Formula & Functional & Bulk modulus divided by modulus of rigidity & v$_l$ [km/s] & Sound velocity v$_T$ (shear mode) [km/s] & Mean acoustic wave velocity [km/s] & T$_{Debye}$ [K] & κ$_{min}$ [W/m·K] \\
\hline
monoclinic Ni$_3$(AsO$_4$)$_2$ & r2SCAN+U & 1.94 & 6.52 & 3.60 & 4.01 & 540 & 1.6 \\